Simulation summary

## orthorhombic Cu4KAs (#63)
r2SCAN+rVV10 results
width of the hyperbolic range of photon energy: 0.89 eV
chroma C*: 2
lightness L*: 74
redness a*: 1
yellowness b*: 1
least plasma energy over polarisations: 0.70 eV